Calculated properties

r²SCAN+rVV10 run on C8H4N8Tl2 [No. 15] finished: band gap pressure coefficient = -77.7 meV/GPa, calculated volumetric deformation potential of the energy gap = 1.34 eV, calculated volume deformation potential of the minimum direct band gap = 1.52 eV, K = 17.3 GPa
r²SCAN+U run on TaVO4 [No. 13] finished: band gap pressure coefficient = -8.4 meV/GPa, calculated volumetric deformation potential of the energy gap = 1.83 eV, logarithmic volume derivative of the magnetic moment = 0.28, K = 219 GPa
r²SCAN+U run on NaZr2TiF11 [No. 12] finished: band gap pressure coefficient = -59.1 meV/GPa, calculated volumetric deformation potential of the energy gap = 4.01 eV, calculated volume deformation potential of the minimum direct band gap = 3.96 eV, logarithmic volume derivative of the magnetic moment = -0.02, K = 67.9 GPa
r²SCAN run on ordered Mg0.2Zn0.8S [No. 156] finished: band gap pressure coefficient = 56.2 meV/GPa, calculated volumetric deformation potential of the energy gap = -4.14 eV, calculated volume deformation potential of the minimum direct band gap = -4.14 eV, K = 73.6 GPa
r²SCAN run on titanite-type CaSi2O5 [C2/c] finished: band gap pressure coefficient = 56.5 meV/GPa, calculated volumetric deformation potential of the energy gap = -9.88 eV, calculated volume deformation potential of the minimum direct band gap = -9.20 eV, K = 175 GPa; vs measured: bulk modulus 178.2 GPa (titanite structure, A2/a, isothermal, high-pressure phase, K' fixed at 4, high-pressure X-ray diffraction)
r²SCAN run on SrCuZnF6 [No. 5] finished: band gap pressure coefficient = -34.8 meV/GPa, calculated volumetric deformation potential of the energy gap = 1.90 eV, calculated volume deformation potential of the minimum direct band gap = 1.81 eV, logarithmic volume derivative of the magnetic moment = 0.15, K = 54.6 GPa
r²SCAN+rVV10 run on C10H8CoN8O2 [No. 2] finished: band gap pressure coefficient = -20.3 meV/GPa, calculated volumetric deformation potential of the energy gap = 0.35 eV, calculated volume deformation potential of the minimum direct band gap = 0.18 eV, logarithmic volume derivative of the magnetic moment = -0.02, K = 17.5 GPa
r²SCAN+rVV10 run on ZnInAsSe [R3m] finished: band gap pressure coefficient = 51.0 meV/GPa, calculated volumetric deformation potential of the energy gap = -3.13 eV, calculated volume deformation potential of the minimum direct band gap = -3.13 eV, K = 61.5 GPa
r²SCAN run on ordered Ga1.5Al0.5O3 [No. 2] finished: band gap pressure coefficient = 42.8 meV/GPa, calculated volumetric deformation potential of the energy gap = -8.01 eV, calculated volume deformation potential of the minimum direct band gap = -7.88 eV, K = 187 GPa
r²SCAN+rVV10 run on Sr2SnS4 [Ama2] finished: band gap pressure coefficient = 36.0 meV/GPa, calculated volumetric deformation potential of the energy gap = -1.32 eV, calculated volume deformation potential of the minimum direct band gap = -1.27 eV, K = 36.6 GPa
r²SCAN+rVV10 run on C8H24O4P2S [P42/nmc] finished: band gap pressure coefficient = 156 meV/GPa, calculated volumetric deformation potential of the energy gap = -2.80 eV, calculated volume deformation potential of the minimum direct band gap = -2.79 eV, K = 18.0 GPa
r²SCAN+rVV10 run on Eu3As2S8 [No. 167] finished: band gap pressure coefficient = -17.6 meV/GPa, calculated volumetric deformation potential of the energy gap = 0.58 eV, calculated volume deformation potential of the minimum direct band gap = 0.55 eV, logarithmic volume derivative of the magnetic moment = 0.04, K = 32.7 GPa
r²SCAN run on Cu2CdSiSeS3 [No. 8] finished: band gap pressure coefficient = 56.8 meV/GPa, calculated volumetric deformation potential of the energy gap = -4.40 eV, calculated volume deformation potential of the minimum direct band gap = -4.40 eV, K = 77.4 GPa
r²SCAN run on Ba4LaIr3O12 [C2/m] finished: band gap pressure coefficient = -12.8 meV/GPa, calculated volumetric deformation potential of the energy gap = 1.41 eV, calculated volume deformation potential of the minimum direct band gap = 1.19 eV, logarithmic volume derivative of the magnetic moment = 1.25, K = 110 GPa
r²SCAN run on Ba4PdTaO8 [No. 65] finished: band gap pressure coefficient = -9.0 meV/GPa, calculated volumetric deformation potential of the energy gap = 1.01 eV, calculated volume deformation potential of the minimum direct band gap = 0.92 eV, logarithmic volume derivative of the magnetic moment = 0.30, K = 112 GPa
r²SCAN+rVV10 run on C20H18N4 [No. 2] finished: band gap pressure coefficient = -103 meV/GPa, calculated volumetric deformation potential of the energy gap = 1.27 eV, calculated volume deformation potential of the minimum direct band gap = 0.96 eV, K = 12.3 GPa
r²SCAN run on CaSi2B2O8 [No. 2] finished: band gap pressure coefficient = 3.0 meV/GPa, calculated volumetric deformation potential of the energy gap = -0.49 eV, calculated volume deformation potential of the minimum direct band gap = -0.97 eV, K = 162 GPa; vs measured: CaSi2B2O8 (danburite, Pnma): bulk modulus 113.6 GPa (single crystal, 298 K, pressure derivative fixed at 4, single-crystal X-ray diffraction)
r²SCAN+rVV10 run on C4H5BrN2S [No. 29] finished: band gap pressure coefficient = 5.1 meV/GPa, calculated volumetric deformation potential of the energy gap = -0.07 eV, calculated volume deformation potential of the minimum direct band gap = -0.36 eV, K = 14.3 GPa
r²SCAN run on Zr2N2S [P-3m1] finished: band gap pressure coefficient = 1.9 meV/GPa, calculated volumetric deformation potential of the energy gap = -0.32 eV, calculated volume deformation potential of the minimum direct band gap = -0.81 eV, K = 168 GPa
r²SCAN+rVV10 run on Y6RuI10 [P-1] finished: band gap pressure coefficient = -58.4 meV/GPa, calculated volumetric deformation potential of the energy gap = 1.20 eV, calculated volume deformation potential of the minimum direct band gap = 0.99 eV, K = 20.6 GPa
r²SCAN run on MgNH [No. 175] finished: band gap pressure coefficient = 56.7 meV/GPa, calculated volumetric deformation potential of the energy gap = -2.92 eV, calculated volume deformation potential of the minimum direct band gap = -3.41 eV, K = 51.4 GPa
r²SCAN run on Cd2P3Cl [No. 15] finished: band gap pressure coefficient = 10.0 meV/GPa, calculated volumetric deformation potential of the energy gap = -0.48 eV, K = 48.1 GPa
r²SCAN+rVV10 run on SnSeS [No. 186] finished: band gap pressure coefficient = -66.2 meV/GPa, calculated volumetric deformation potential of the energy gap = 1.68 eV, calculated volume deformation potential of the minimum direct band gap = 1.89 eV, K = 25.3 GPa
r²SCAN run on Bi3O5 [No. 2] finished: band gap pressure coefficient = 23.9 meV/GPa, calculated volumetric deformation potential of the energy gap = -1.59 eV, K = 66.6 GPa